Simulation summary

According to PBEsol at r2SCAN's lattice, Al replacing Ga in GaN (0 charge state, C_3v configuration) has an average distance between the defect Al atom and 4 neighboring N atoms of 1.902 angstrom.